Calculated properties

When a freestanding HfO2 thin film with (111) surfaces and 5 cation layers derived from the cubic P-43m structure (at -1.5% biaxial strain, bare, held to its symmetry) is calculated with LDA on r2SCAN+rVV10 geometries (remark: not checked against measurements; keeps its phase only while its symmetry is held), the γ_surf (mean of both faces, relative to the equally strained crystal) is 1.3 J/m², the energy above the unstrained bulk P21/c phase is 473.6 meV per cation and the vacuum level of the positively polarized surface relative to the negatively polarized surface is -0.07 eV.